Calculated properties

With LDA, we obtain for the (11-20) surface plane of Ca4N2ClI in R-3m (9.2 Å thick film) an IP of 3.15 eV.